{"compound": "an interstitial O2 molecule in amorphous In-Ga-Zn oxide (In:Ga:Zn = 1:1:4)", "system": "at a site beside a void where it rests at charge 0 as a triplet O2 molecule, with O bonded to no metal, and O bonded to no metal, Fermi level at the conduction band minimum, against O2 gas", "method": "DD-PBE0", "remark": "a learned potential made the glass; not checked against measurements, and a related check on crystals missed; without dispersion; one site in one model", "formation energy (charge 0) [eV]": 0.50, "formation energy (charge -1) [eV]": -0.69, "formation energy (charge -2) [eV]": -1.34}
{"compound": "melt-quenched amorphous InGaZnO4 (quench rate 270 K/ps)", "system": "O atom (bonded to 2 In and 1 Ga; 2.95 Å from the defect) at an O vacancy holding two H (charge 0; as two H on metals; the missing O was bonded to 2 In and 2 Zn; nearest metals Zn at 1.8 Å, Zn at 2.0 Å, In at 2.2 Å, Ga at 3.4 Å and Ga at 3.5 Å)", "method": "r2SCAN", "remark": "not checked against measurements; a learned potential made the glass; includes a lasting rearrangement of the glass; with the core hole its sign may differ", "initial-state O 1s binding-energy shift (relative to its element's mean in the defect-free film) [eV]": -0.94, "initial-state O 1s binding-energy shift (relative to the same atom without the defect) [eV]": -0.13}
{"compound": "amorphous oxide of In and Zn in the atomic ratio 2:1", "system": "O atom (neighbours In at 2.12 Å (which has 6 O), In at 2.14 Å (3 O), Zn at 2.15 Å (4 O), In at 2.20 Å (5 O); 2.47 Å from the defect) at an O vacancy holding one H (charge 0; as H on metal; the missing O was bonded to 3 In; nearest metals In at 2.0 Å, In at 2.0 Å, In at 2.7 Å, In at 3.4 Å and In at 3.5 Å)", "method": "r2SCAN", "remark": "a learned potential made the glass; it may ionize in a larger cell; this form is never the stable one in HSE06", "net s spin on the atom (in its PAW sphere) [electrons]": 0.003, "net p spin on the atom (in its PAW sphere) [electrons]": 0.036}
{"compound": "CH3_ads → CH2_ads + H_ads on silicon-terminated NiSi2(111)", "method": "harmonic transition-state theory on rev-vdW-DF2", "remark": "this method missed its lab check on barriers", "log10 of the forward rate constant in s⁻¹ (200 °C)": -6.0, "log10 of the forward rate constant in s⁻¹ (300 °C)": -2.8, "log10 of the forward rate constant in s⁻¹ (400 °C)": -0.5, "log10 of the backward rate constant in s⁻¹ (300 °C, per site at unit coverages)": 5.9}
{"compound": "CH2CHCH* + O* → CH2CHC* + OH* on Ru(0001)", "method": "harmonic transition-state theory on RPBE//rev-vdW-DF2", "log10 of the forward rate constant in s⁻¹ (200 °C, per site at unit coverages)": -0.6, "log10 of the forward rate constant in s⁻¹ (300 °C, per site at unit coverages)": 1.8, "log10 of the forward rate constant in s⁻¹ (400 °C, per site at unit coverages)": 3.6, "log10 of the backward rate constant in s⁻¹ (300 °C, per site at unit coverages)": 4.4}
{"compound": "gaseous AlH(PH3)", "system": "name: hydrido(phosphine)aluminium", "method": "ωB97X-D3(BJ)", "zero-point energy [eV]": 0.853, "highest harmonic wavenumber [cm-1]": 2508}
{"compound": "CH3OH* → CH3* + OH* on Si-terminated tetragonal WSi2(112)", "method": "harmonic transition-state theory on optB88-vdW//rev-vdW-DF2", "remark": "the same calculation in rev-vdW-DF2 missed its lab check on barriers; a structure isn't fully relaxed", "log10 of the forward rate constant in s⁻¹ (200 °C)": 6.9, "log10 of the forward rate constant in s⁻¹ (300 °C)": 8.1, "log10 of the forward rate constant in s⁻¹ (400 °C)": 9.0, "log10 of the backward rate constant in s⁻¹ (300 °C, per site at unit coverages)": -13.2, "log10 of the reaction probability per collision from the gas (300 °C)": -2.3}
{"compound": "HfO2", "space_group": "Pca21", "system": "N on O's site, charge +2, spin 1/2, on the O site with 3 Hf at a mean 2.10 Å, about C1 symmetry, nucleus: Hf with 7 O at 2.08 to 2.28 Å, 3.08 Å from the atom with the most spin", "method": "r²SCAN on HSE06 geometries", "remark": "the electron may be partly the host's own; the isotropic part lacks core polarization", "isotropic ¹⁷⁷Hf hyperfine coupling a [MHz]": 22.5, "axial ¹⁷⁷Hf hyperfine coupling b (A∥ = a + 2b) [MHz]": 2.39}